Computed values

Task: estimate the r²SCAN result for cubic RuSi (space group Pm-3m, #221) (under uniaxial compression along [100], all other stress components relaxed).
Answer: true compressive stress (at 0.8% compressive strain) 3.95 GPa, true compressive stress (at 2% compressive strain) 10.3 GPa, true compressive stress (at 4% compressive strain) 22.2 GPa, true compressive stress (at 6% compressive strain) 35.8 GPa, true compressive stress (at 8% compressive strain) 50.6 GPa and true compressive stress (at 10% compressive strain) 66.1 GPa

Q: What does r²SCAN give for cubic ZrN (space group Fm-3m, #225) (under uniaxial compression along [100], all other stress components relaxed) (remark: past the first instability in r2SCAN)?
A: The true compressive stress (at 23.5% compressive strain) is 359.6 GPa, the true compressive stress (at 24% compressive strain) is 357.8 GPa, the true compressive stress (at 24.7% compressive strain) is 356.9 GPa and the true compressive stress (at 25% compressive strain) is 344.4 GPa.

Task: estimate the RPBE result for hexagonal AlN (space group P6_3mc, #186) (hexagonal wurtzite, compressive loading parallel to [2-1-10], cell otherwise free to deform) (remark: past the first instability in r2SCAN).
Answer: true compressive stress (at 14% compressive strain) 64.8 GPa